Calculated properties

With PBEsol+SOC, we obtain for the (11-20) surface of BaPdAs (P-6m2) (4.3 Å film) a work function Φ of 3.53 eV.
Calculations on ErFe2Si2 (I4/mmm) with r²SCAN yield an average DOS within approximately ±0.2 eV of the Fermi level of 0.760 states/eV per atom, a spin polarization near E_F of -57.43 % and a largest on-site spin moment of 2.890 μ_B.
With N12-SX, we obtain for the (11-20) surface plane of KYO2 (P63/mmc) (6.9 Å thick film) an IP of 3.81 eV.
With r²SCAN+D4, we obtain for S substituting for Se (site 4 of 4) in InGa3Se4 (P63mc) (1 in 24) a computed largest energy gap near the Fermi level of 1.184 eV and a computed ε(lowest unoccupied) − ε(highest occupied) of 1.184 eV.